First-principles data

Compound	Space group	Case	Method	Remark	Result
Ta3NbV2C6	P3m1, no. 156	W substitutional on vanadium (W_V) (site 2 of 2), 1 in 8	HSEsol	doubtful: the cells may differ in a second way, such as a distortion that only some of them made, so their differences needn't come from the stated change	D(E) averaged from about 0.4 eV below to about 0.4 eV above E_F 0.265 states/eV per atom
TaNiTe2	Pmna, no. 53	-	vdW-DF3-opt1	-	D(E) averaged from about 0.4 eV below to about 0.4 eV above E_F 0.470 states/eV per atom
LaYAl2	Fm-3m, no. 225	neutral Y-on-La antisite defect (Y_La), 32-atom cell	DFT-PBEsol	-	D(E) averaged from about 0.4 eV below to about 0.4 eV above E_F 0.479 states/eV per atom
Ca2IrAgC	P4/mmm, no. 123	-	HSEsol	-	D(E) averaged from about 0.4 eV below to about 0.4 eV above E_F 0.289 states/eV per atom
YIr3	C2/m	-	BEEF-vdW	-	D(E) averaged from about 0.4 eV below to about 0.4 eV above E_F 0.897 states/eV per atom
WRh3	P63/mmc, no. 194	-	MGGAC	-	D(E) averaged from about 0.4 eV below to about 0.4 eV above E_F 0.717 states/eV per atom
HfAuZn4	Cmmm	-	DFT-r2SCAN	-	D(E) averaged from about 0.4 eV below to about 0.4 eV above E_F 0.335 states/eV per atom
SrW4O12	Im-3m, no. 229	neutral missing O atom (v_O), 34-atom cell	DFT-PBEsol	doubtful	D(E) averaged from about 0.4 eV below to about 0.4 eV above E_F 0.225 states/eV per atom
LuAuSi	P-6m2	Ga substituting for Si, 1 in 8	DFT-r2SCAN	-	D(E) averaged from about 0.4 eV below to about 0.4 eV above E_F 0.165 states/eV per atom
Pt2Ni2Cu3Ru	I4mm, no. 107	-	rVV10	-	D(E) averaged from about 0.4 eV below to about 0.4 eV above E_F 1.340 states/eV per atom; spin polarization near the Fermi level -9.25 %; largest single-site spin moment (m_max) 0.219 μB
CaCu4In8	C2/m	neutral In vacancy (site 4 of 4), 26-atom cell	DFT-r2SCAN	-	D(E) averaged from about 0.4 eV below to about 0.4 eV above E_F 0.322 states/eV per atom
Mg14GaSn	P-6m2	neutral Mg vacancy (next to 12 Mg), 32-atom cell	MS-PBEl	-	D(E) averaged from about 0.4 eV below to about 0.4 eV above E_F 0.415 states/eV per atom
HfTi2Te6	P-31c, no. 163	-	rev-vdW-DF2	-	D(E) averaged from about 0.4 eV below to about 0.4 eV above E_F 0.512 states/eV per atom
SnGe11	Pm, no. 6	Al substitutional on Ge (Al_Ge) (site 1 of 11), 1 in 44	DFT-r2SCAN	-	D(E) averaged from about 0.4 eV below to about 0.4 eV above E_F 0.105 states/eV per atom
Y3Cu2In3	P31m	neutral Cu-on-In antisite, 24-atom cell	r2SCAN+SOC	-	D(E) averaged from about 0.4 eV below to about 0.4 eV above E_F 0.613 states/eV per atom
Y3Pd3Ag2	P63/mcm, no. 193	neutral missing Ag atom (v_Ag), 32-atom cell	DFT-PBEsol	-	D(E) averaged from about 0.4 eV below to about 0.4 eV above E_F 0.613 states/eV per atom